{"formula": "amorphous SiO2 with 4.1 OH per nm²", "case": "etch step (*O)2Si(OH)2 + H2O(g) + H2O(g) → (*O)Si(OH)3 + *OH + H2O(g) (H2O breaking the Si-O back bond, with a second H2O as the proton's relay), at a site where one Si atom starts bonded to O at 1.60, O at 1.63, O at 1.64, O at 1.64 Å, 1.45 nm² cell", "xc": "r2SCAN+rVV10", "remark": "one patch of a glass that a learned potential made; one site of one small amorphous model; the surface is metastable, as it has a lower form", "lower bound on ν‡, the imaginary frequency at the saddle point [cm-1]": 250}